Calculated properties

| formula | space group | theory | bulk modulus K [GPa] |
|---|---|---|---|
| Sc₃Ga₄ | Immm, No. 71 | r²SCAN | 83 |
| BaAg2TiS4 | I222 | r²SCAN | 41 |
| Y₇Fe₂Te₂ | Imm2, No. 44 | r²SCAN | 57 |
| YAgS₂ | Pnma, No. 62 | r²SCAN | 78 |